First-principles data

Q: What does r2SCAN give for V_O with added H near the a-SiO₂/a-InGaZnO₄ interface (model 2) (d_int = 6.6 Å (in a-InGaZnO₄, from interface #1)) (remark: one site in one model; the defect moves or rebonds away from this site; a lower structure may be missing; the passivant doesn't stay bonded at the defect; an unsure charge correction; its depth differs with its charge; not checked against measurements)?
A: The H binding energy relative to interstitial H 5.0 Å into a-InGaZnO₄, positive if bound, EF at the VBM of a-InGaZnO₄ is -0.01 eV, the H binding energy relative to interstitial H 5.0 Å into a-InGaZnO₄, positive if bound, EF at midgap of a-InGaZnO₄ is -0.01 eV and the H dissociation energy to interstitial H 5.0 Å into a-InGaZnO₄, EF at the CBM of a-InGaZnO₄ is -0.01 eV.